Compound, Space group, Case, Method, Remark, Result, experiment
Hf3Ga2, "P4/mbm, #127", -, r²SCAN, -, electronic DOS in a window of about ±0.2 eV centered on the Fermi energy 0.998 states/eV per atom, -
C7H3F2As, P21/m, -, LDA, -, average electron effective mass 2.95 m_0, -
In3Sc2N5, "C2/m, #12", -, LDA, -, directional harmonic mean hole mass ⟨1/m_h*⟩⁻¹ 0.446 m_0, -
zirconium monosulfide, "P4/nmm, #129", -1.5% biaxial strain in the (110) plane, HSE06, -, calculated VBM–CBM gap 0.00 eV, "unstrained ZrS (NaCl type, Fm-3m): band gap 0 eV (a metal, no gap)"
carbon diselenide, "P42/mnm, #136", -, r²SCAN+D3(BJ), -, volume 30.7 Å^3/atom, -
Ta2Ni2Au, "P4/mbm, #127", -, PBEsol, -, volume 14.5 Å^3/atom, -
Co2PtNi8, "C2/m, #12", -, optPBE-vdW, -, calculated VBM–CBM gap 0.00 eV, -
MgZnHfO4, "Imma, #74", -, r²SCAN, -, volume 11.6 Å^3/atom, -
Ga2Au2Sn, P3m1, -, MACE-MPA-0 (machine-learned potential), -, volume 22.0 Å^3/atom, -
zinc-blende mercury sulfide, -, -2.4% uniaxial strain along [111], PET-OMat-S+D3(BJ) (machine-learned potential), -, "strain energy per atom 2.964 meV atom⁻¹; uniaxial stress (+ tensile, − compressive) -1.514 GPa", -
Y2VNiO6, "R-3, #148", -, PBEsol, doubtful, net spin moment 0.10 Bohr magnetons per atom, -
Co2AlSi, "Fm-3m, #225", spins alternating (001) planes, HSE06, -, volume 10.9 Å^3/atom, -